{"compound": "ordered MoTe1.5S0.5", "space_group": "Cm", "system": "two-dimensional (2D) nanosheet, 1 ML", "method": "r2SCAN+rVV10", "mean NN distance [angstrom]": 2.562, "vertical height h between the lowest and highest atoms [angstrom]": 3.732, "unit-cell edge length a [angstrom]": 3.441, "cell length b [angstrom]": 5.947}